Si(111):H (one H per top-layer Si), reaction Si-H* + AlMe2(OiPr) → Si-AlMe(OiPr)* + CH4 (ligand exchange on a hydrogen-ended surface), cell area 1.15 nm² | HSE06-D3(BJ)//r2SCAN+rVV10 (remark: not checked against measurements) | adsorption energy before reaction (negative if bound): -0.64 eV | reaction energy (from the separated reactants to the separated products): -0.88 eV | reaction energy (from the separated reactants to the adsorbed products, before desorption): -1.06 eV | desorption energy of the gaseous product: 0.18 eV